Computed values

| formula | theory | remark | log10 of the per-collision reaction probability at 100 °C in the high-pressure limit | log10 of the per-collision reaction probability at 200 °C in the high-pressure limit | log10 of the per-collision reaction probability at 300 °C in the high-pressure limit | log10 of the per-collision reaction probability at 400 °C in the high-pressure limit |
|---|---|---|---|---|---|---|
| gas-phase protolytic ligand exchange between MoF₆ and HN(CH₃)₂ forming Mo(N(CH₃)₂)F₅ and HF | transition-state theory with Eckart tunneling on ωB97M-V//ωB97X-D3(BJ) | this method missed its lab check on rates | -12.5 | -10.9 | -9.9 | -9.2 |